DFT results

With rVV10, we obtain for C6H12Se2 (space group P-1) (at 1.5 GPa) a mean electron effective mass of 2.25 electron masses.
Calculations on intermetallic FeRh4AuGa2 (space group P4/mmm, No. 123) (on the lattice of FeRh4CuGa2) with PBEsol yield a density of states within about 0.2 eV of the Fermi level of 0.627 states/eV per atom, a spin polarisation near the Fermi level of -33.71 % and a largest spin moment on one atom of 3.098 μB.
With PET-OMat-S (machine-learned potential), we obtain for intermetallic Ti2Al3 (space group I4/mmm, No. 139) an elastic constant C44 of 96.81 GPa, a Poisson's ratio (Hill average) of 0.280, a longitudinal speed of sound in a polycrystal of 7.095 km/s, a transverse speed of sound in a polycrystal of 3.919 km/s and an elastic Debye temperature of 513.7 K.
Calculations on Ag12Sn2BiPb (space group I4/mmm) with BEEF-vdW (remark: doubtful: it includes the strain energy of another functional's geometry) yield a formation energy of 0.06 eV per atom.